Simulation summary

At the LAK + Boltzmann transport with a constant mean free path level, HfNi3 in #166 (r2SCAN-relaxed structure) (remark: not checked against measurements) shows a three-axis average of the transverse orbital MR at a field-mean free path product of 100 T nm of 1.2 %, a three-axis average of the transverse orbital MR at a field-mean free path product of 1000 T nm of 44 %, an orbital contribution to the longitudinal magnetoresistance at Bλ = 100 T nm, averaged over x, y and z of 0.57 % and an orbital contribution to the longitudinal magnetoresistance at Bλ = 1000 T nm, averaged over x, y and z of 13 %.